Simulation summary

With r2SCAN+rVV10, we obtain for triclinic C15H10O2 (P-1) a hole effective mass m_h* at 10° to the [110] axis of 7.8 m0 and a hole effective mass m_h* at 13° to the [1−10] axis of 33 m0.